DFT results

According to r²SCAN+rVV10, La4I9Br3 in Pm has a total magnetic moment per atom of 0.00 Bohr magnetons per atom.

According to r²SCAN+U, Li4CuNi3O8 in C2/m, monoclinic has a total magnetic moment per atom of 0.06 Bohr magnetons per atom.

According to r²SCAN+rVV10, Na2Ba2OTe2 in P4/nmm, tetragonal has a total magnetic moment per atom of 0.00 Bohr magnetons per atom.

According to r²SCAN+rVV10, CsYHgSe3 in Cmcm, orthorhombic has a total magnetic moment per atom of 0.00 Bohr magnetons per atom.

According to DFT (r2SCAN), BaSrCuO3 in Imm2, orthorhombic has a total magnetic moment per atom of 0.00 Bohr magnetons per atom.

At the r²SCAN+U level, NaVMoCl6 in R3, rhombohedral (remark: the magnetic order is undecided) shows a total magnetic moment per atom of 0.00 Bohr magnetons per atom.

At the DFT (r2SCAN) level, Gd2LuPt2 in C2/m, monoclinic (remark: the magnetic order is undecided) shows a total magnetic moment per atom of 0.00 Bohr magnetons per atom.

At the DFT-PBE level, LiScPtSn in F-43m, cubic shows a total magnetic moment per atom of 0.00 Bohr magnetons per atom.

According to rev-vdW-DF2, Na2ZrS3 in Imm2, orthorhombic has a total magnetic moment per atom of 0.00 Bohr magnetons per atom.

In experiments on MnCr2S4 (Fd-3m), the saturation moment per atom is 0.171 μB (spinel, canted Yafet-Kittel spin structure). According to hybrid DFT (HSE06), spinel manganese thiochromite in Fd-3m, cubic has a total magnetic moment per atom of 1.57 Bohr magnetons per atom.

At the DFT (r2SCAN) level, Li2MoNF5 in P-1, triclinic shows a total magnetic moment per atom of 0.00 Bohr magnetons per atom.

At the DFT (r2SCAN) level, TiMn3Pt4 in Pm-3m, cubic (remark: the magnetic order is undecided) shows a total magnetic moment per atom of 0.41 Bohr magnetons per atom.

According to DFT (r2SCAN), Na2UTiO6 in R3, rhombohedral has a total magnetic moment per atom of 0.00 Bohr magnetons per atom.

According to DFT (r2SCAN), Rh3Ga in Pm-3m, cubic has a total magnetic moment per atom of 0.00 Bohr magnetons per atom.

According to r²SCAN+rVV10, CsPb2GaO6 in C2/m, monoclinic has a total magnetic moment per atom of 0.00 Bohr magnetons per atom.

At the DFT-PBE level, Nb4MoRu3 in Im-3m, cubic shows a total magnetic moment per atom of 0.00 Bohr magnetons per atom.